Task: estimate the HSE06 result for the (100) surface of YTiIr2Al [I-4m2] (8.0 Å film).
Answer: WF 3.7 eV